We ran r2SCAN on Cr1 Hf2 Li2 S6 (C2/m) and found that its me* is 0.92 m0. When B4 Ni1 Zr1 (Cmmm) is calculated with r2SCAN, the optical dielectric constant (real part, 633 nm) is 3.4 and the imaginary part of the dielectric function at 633 nm is 16. When Ba2 Cu1 Ga3 Zn4 (P-4m2) is calculated with r2SCAN, the width of the photon-energy range with hyperbolic dispersion is 0.00 eV and the average interband dielectric loss factor ε″ over the 800–2500 nm band is 35. We ran r2SCAN on Ir1 Mg1 Nb1 O6 (P42nm) and found that its B/G is 2.14, its longitudinal wave velocity is 6.83 km s⁻¹, its transverse sound velocity is 3.67 km s⁻¹, its mean sound velocity vm is 4.09 km s⁻¹, its Debye temperature θD is 546 K and its minimal lattice thermal conductivity (k_min) is 1.6 W/mK. When Nb2VRu9 (P4/mmm) is calculated with r2SCAN, the Nb 4d PDOS at EF (states/eV/Nb atom) is 0.56, the V 3d PDOS at EF (states/eV/V atom) is 1.03 and the Ru 4d PDOS at EF (states/eV/Ru atom) is 1.01. We ran r2SCAN on Ag4 La5 Ru1 (P4/mmm) and found that its bulk modulus B is 57 GPa. When C10H8N2O4Zn (P-1) is calculated with r2SCAN+rVV10, the computed minimum vertical gap between the valence and conduction bands is 3.04 eV. We ran r2SCAN shifted to the HSE06 gap on O4 Rb2 Sb1 Tl1 (I-4) and found that its ordinary index no at 589 nm (E ⊥ c) is 1.94 and its nc(589 nm) is 1.88.